Computed values

HSEsol+SOC predicts that tetragonal LaCu4Ag2 (space group I4/mmm, no. 139) has a calculated bandgap energy of 0.00 eV.
HSE06 predicts that TiN (space group P63/mmc) has an electronic density of states near the Fermi level (within about 0.2 eV) of 0.358 states/eV per atom and a Fermi velocity averaged over the Fermi surface of 6.657 10⁵ m/s.
HSE06 gives trigonal Ge6SiC (space group P3m1, no. 156) (under biaxial strain of -1.5% in the (0001) plane) a mean atomic volume of 19.3 Å3/atom.
optB88-vdW predicts that trigonal Sn2S2SeTe (space group P3m1, no. 156) has a ΔEf of -0.29 eV atom⁻¹.
PBEsol predicts that tetragonal Zr2CuH2 (space group I4/mmm, no. 139) (at the lattice parameters of Zr2PdH2) has an electronic density of states near the Fermi level (within about 0.2 eV) of 0.677 states/eV per atom, an isotropically averaged Drude plasma energy of 4.187 eV, a basal-plane Drude plasma energy ħω_p of 4.350 eV, a ħω_p,c of 3.841 eV, a product of resistivity and electron mean free path, averaged over directions of 10.44 10⁻¹⁶ Ω m² and an in-plane ρλ product of 9.554 10⁻¹⁶ Ω m².
rVV10 gives monoclinic Bi2Sb2S2Te3Se (space group Cm, no. 8) a compression modulus of 35 GPa.
r2SCANh gives ScInS2 (space group P63/mmc) a mean atomic volume of 22.5 Å3/atom.
PET-OMat-S (machine-learned potential) gives tetragonal VCo3Al2 (space group P4/mmm, no. 123) (uniaxial [001] strain of +2.4%) (remark: without LO-TO splitting) a maximum zone-center phonon frequency (no LO-TO splitting) of 356 cm^-1.
HSE06+D3(BJ) predicts that trigonal WMo3Se4Te4 (space group P3m1, no. 156) has a calculated bandgap energy of 0.79 eV.
mBJ predicts that orthorhombic Ba2MgO3 (space group Immm, no. 71) has a CBM effective mass of 0.60 m0.
r2SCAN+D3(BJ) gives trigonal Ga4Al4TeSe7 (space group P3m1, no. 156) (uniaxial [11-20] strain of -1%) an average lateral strain of 0.215 %.
optB88-vdW predicts that rhombohedral HgGeSb2 (space group R-3m, no. 166) (remark: without LO-TO splitting) has a maximum zone-center phonon frequency (no LO-TO splitting) of 134 cm^-1.
MS-PBEl gives orthorhombic NbVAl (space group Imma, no. 74) an electronic density of states near the Fermi level (within about 0.2 eV) of 0.853 states/eV per atom.
rVV10 gives InGa3Te3Se (space group P3m1) (-1.5% biaxial strain in the (0001) plane) an energy difference ΔE with respect to the unstrained lattice of 3.389 meV atom⁻¹ and a mean biaxial stress (tension positive) of -1.198 GPa.
r2SCAN+rVV10 gives CdHgSTe (space group Pmm2) (-0.8% biaxial strain in the (001) plane) an energy difference ΔE with respect to the unstrained lattice of 0.459 meV atom⁻¹ and a mean biaxial stress (tension positive) of -0.312 GPa.
WC predicts that cubic CaZn2In (space group Fm-3m, no. 225) has an electronic density of states near the Fermi level (within about 0.2 eV) of 0.321 states/eV per atom.